Calculated properties

compound & case & functional & remark & net growth per cycle of ruthenium at a deposition temperature of 400 °C [atoms/nm²] \\
\hline
thermal ALD of Ru on Ru(10-15) from Ru(Me-amd)2(CO)2, then O3 & doses: 10 Pa for 2 s then 100 Pa for 10 s, with 5 s purges, Me-amd: N,N'-dimethylacetamidinate & a mean-field microkinetic model on RPBE//rev-vdW-DF2 (worse than guessing on published processes) & this model missed its lab check; every site acts as a step edge in the model; the precursor already loosens a ligand as it lands; the model has no sink for the precursor's carbon, so any that stays limits growth; saturation is unsure, as dense layers rebuild the surface; etching; that may be false, as this functional puts deposition too far uphill; the outcome rests on a by-product's vapour pressure, which is very unsure; etching may be this functional's error & -22000 \\